Simulation summary

We ran RS-DDH on rhombohedral Cs<sub>2</sub>K<sub>2</sub>BeSb<sub>2</sub> [R-3m, no. 166] and found that its calculated minimum direct band gap is 1.922 eV. When orthorhombic HfIrCu [Cmcm, no. 63] is calculated with HSE06, the lowest zone-center optical phonon frequency (negative if imaginary) is 83.38 1/cm. We ran HSE06 on monoclinic Ba<sub>2</sub>SnPbO<sub>6</sub> [C2/m, no. 12] (-1% uniaxial strain along [100]) and found that its lowest zone-center optical phonon frequency (negative if imaginary) is 41.34 1/cm. We ran PET-MAD-S 1.6 (machine-learned potential) on tetragonal HfTaCu [I4mm, no. 107] and found that its C44 is 72.85 GPa, its Poisson's ratio from the Hill-averaged bulk and shear moduli is 0.393, its polycrystalline longitudinal sound velocity is 3.716 km/s, its S-wave velocity of the polycrystalline material is 1.563 km/s and its θ<sub>D</sub>^el is 203.4 K. We ran PET-OMAD-S (machine-learned potential) on cubic Sr<sub>2</sub>CdH<sub>6</sub> [Fm-3m, no. 225] and found that its lowest zone-center optical phonon frequency (negative if imaginary) is -129.1 1/cm. We ran SOGGA on monoclinic Sn<sub>3</sub>Ge<sub>3</sub>Se<sub>3</sub>STe<sub>2</sub> [Cm, no. 8] and found that its volume per atom is 24.6 A^3/atom. When monoclinic ordered In<sub>2</sub>Se<sub>2.5</sub>S<sub>0.5</sub> [Cm, no. 8] (-1.2% uniaxial strain along [010]) is calculated with PET-OMat-S+D3(BJ) (machine-learned potential) (remark: without LO-TO splitting), the maximum zone-center phonon frequency (no LO-TO splitting) is 280 1/cm. We ran rigid-ion Morse (force field) on orthorhombic SrZn<sub>2</sub>O<sub>3</sub> [Immm, no. 71] and found that its volume per atom is 12.1 A^3/atom. When rhombohedral ordered Ga<sub>0.5</sub>Al<sub>0.5</sub>P<sub>0.75</sub>Sb<sub>0.25</sub> [R3m, no. 160] (+4.5% shear strain between [0001] and [1-100]) is calculated with r2SCAN, the energy relative to the unstrained structure is 5.874 meV/atom and the σ<sub>shear</sub> is 1.886 GPa. We ran r2SCAN+D3(BJ)-ATM on Y2AgHgGa4Al2 [C222] and found that its volume per atom is 19.1 A^3/atom. When cubic YNbAl<sub>4</sub> [F-43m, no. 216] is calculated with r2SCAN, the crystal density is 4.495 g/cm3, the mean nearest-neighbor separation is 2.809 Å, the cell length a is 7.537 Å and the mean distance d<sub>avg</sub> of the 16 nearest atoms from the Y site is 3.161 Å. When monoclinic MoW<sub>2</sub>Ru<sub>3</sub>Ni<sub>6</sub> [C2/m, no. 12] is calculated with r2SCAN, the average nearest-neighbor distance around W (CN = 12) is 2.603 Å and the average nearest-neighbor distance around Mo (CN = 12) is 2.605 Å. We ran HSE06 on Pb3Sn2Se4Te [R3m] (+4.5% shear strain between [0001] and [1-100]) and found that its calculated band gap is 0.45 eV. When monoclinic ordered Hf<sub>0.75</sub>Zr<sub>0.25</sub>O<sub>2</sub> [P2/m, no. 10] is calculated with SevenNet-0+D3(BJ) (machine-learned potential), the bulk modulus B is 198 GPa. When tetragonal BiSeO [I4/mmm, no. 139] (at 4 GPa) is calculated with HSE06, the volume per atom is 19.5 A^3/atom. When Ge2PN3 [P21] is calculated with HSE06, the calculated band gap is 1.39 eV. We ran r2SCAN0 on monoclinic Pb<sub>3</sub>Sn<sub>3</sub>Se<sub>2</sub>Te<sub>4</sub> [C2/m, no. 12] (+3% biaxial strain in the (010) plane, other dimensions held) and found that its calculated band gap is 1.31 eV. We ran HSE06 on hexagonal LaCO<sub>3</sub>F [P-62m, no. 189] (+3.6% shear strain between [0001] and [11-20]) and found that its calculated minimum direct band gap is 7.033 eV. We ran GFN1-xTB (tight binding) on InAlP2 [P-4m2] (+1.5% biaxial strain in the (110) plane, other dimensions held) and found that its energy relative to the unstrained structure is 4.849 meV/atom and its ⟨σ<sub>∥</sub>⟩ (tension positive) is 2.104 GPa. When tetragonal TeS<sub>2</sub> [P4<sub>1</sub>2<sub>1</sub>2, no. 92] is calculated with PBEsol, the calculated band gap is 0.72 eV. When MgCd2HgO4 [Cmmm] is calculated with SevenNet-l3i5 (machine-learned potential), the volume per atom is 13.0 A^3/atom. When monoclinic YNaO<sub>2</sub> [C2/m, no. 12] is calculated with PBEsol (remark: doubtful: it relaxed to a cell whose proportions differ from the given one's by over 8%), the lowest zone-center optical phonon frequency (negative if imaginary) is 131.4 1/cm, the mean electronic dielectric constant ε<sub>∞</sub> is 3.634 and the static refractive index n(0) averaged over directions is 1.906. When LaCuGe [P-6m2] is calculated with r2SCAN+SOC, the density of states N(E) averaged over approximately E<sub>F</sub> ± 0.2 eV is 0.548 states/eV per atom and the average Fermi velocity is 2.499 10⁵ m/s. When orthorhombic CrRh<sub>2</sub> [Cmcm, no. 63] is calculated with PBEsol, the volume per atom is 12.7 A^3/atom.